DFT results

We ran r²SCAN on the (10-10) surface of Pd5B2 (space group P-3m1) and found that its specific surface energy is 1.38 J/m². When CsAlTe2 (space group I-42d) is calculated with HSE06+D3, the net magnetic moment μ is 0.00 Bohr magnetons per atom. We ran HSE06 on In2Si2O7 (indium pyrosilicate) (space group P2_1/c) and found that its calculated VBM–CBM gap is 4.65 eV. When Sc6GeTe5 (space group C2/m) is calculated with r²SCAN, the density is 5.45 g cm⁻³, the formation energy with respect to competing phases is 14 meV/atom, the crystal binding energy relative to isolated atoms is 4.57 eV atom⁻¹ and the electronic DOS g(EF) is 0.64 per eV per atom.